Simulation summary

r2SCAN ΔSCF on r2SCAN+rVV10 geometries run on bare Al(111) surface, F atom (bonded to Al of the surface; one of 2 alike) of reacted hexafluorobutadiene (split into 2 × F (on Al) and C4F4 (on Al)), coverage 0.91 per nm² (remark: not checked against measurements; other products may be lower) finished: E_B(F 1s) plus adsorbate-free surface work function, minus E_B of F bonded to C in gaseous C4F6 (F–C 1.31 Å) = -7.09 eV, initial-state part of the F 1s shift (relative to F bonded to C in gaseous C4F6, F-C 1.31 Å, after adding the adsorbate-free surface's work function) = -4.30 eV, final-state (screening) part of the F 1s shift (relative to F bonded to C in gaseous C4F6, F-C 1.31 Å, after adding the adsorbate-free surface's work function) = -2.79 eV
PBEsol ΔSCF on r2SCAN+rVV10 geometries run on p(2×2)-O/Ir(111) (0.25 ML, fcc hollow), F atom (bonded to Si, and to Ir of the surface) of intact adsorbed SiMe3F, coverage 0.98 per nm² (remark: not checked against measurements) finished: core-level F 1s binding-energy shift (relative to F bonded to Si in gaseous SiMe3F, after adding the adsorbate-free surface's work function) = -0.71 eV
r2SCAN ΔSCF on r2SCAN+rVV10 geometries run on hydroxylated (0001) surface of α-Al2O3 with a bridging OH density of 15.3 nm⁻², F atom (in HF, which has no bond to the surface; bonded to H; accepting an H bond from O, donating an H bond to O) of reacted atomic F (turned into HF (with H from the slab, with no bond to the surface)), coverage 0.73 per nm² (remark: not checked against measurements; other products may be lower) finished: F 1s binding energy minus that of F bonded to H in gaseous HF = -4.62 eV, initial-state contribution to the fluorine 1s chemical shift from fluorine bonded to hydrogen in HF vapour = -2.18 eV, final-state effect on the F 1s core-electron binding energy shift from F bonded to H in gaseous HF = -2.44 eV
PBEsol ΔSCF on r2SCAN+rVV10 geometries run on HfO2(001) (monoclinic, hydroxylated, bridging OH at 7.6 nm⁻²), F atom (in ClF2; bonded to Cl, and to Hf of the surface) of reacted ClF3 (split into ClF2 (on Hf and O) and F (on Hf)), coverage 0.95 per nm² (remark: not checked against measurements; other products may be lower) finished: F 1s core-level shift vs. the mean of the 3 F atoms bonded to Cl in gas-phase ClF3 = -2.99 eV